Calculated properties

Compound & Symmetry & Method & Fröhlich scattering fraction for holes in the impurity-free crystal at 600 K [%] & Thermoelectric power factor (PF) anisotropy ratio, best/worst axis, with hole doping optimized for the best axis (AMSET, T = 600 K) & (S²σ)_max for hole doping along the highest-PF axis (AMSET, T = 600 K) [μW/(cm K²)] & σ (p = 10¹⁹ cm⁻³, 600 K, AMSET) [S/cm] & Hole drift mobility μ computed using AMSET at a carrier density of 10¹⁹ cm⁻³ and 600 K [cm2/V·s] \\
\hline
SnGeSe2 & Pmc21 & AMSET without the carriers' screening of phonons (r2SCAN's bands fitted to HSE06's, with spin-orbit coupling) & 89 & 2.7 & 18.2 & 25 & 16 \\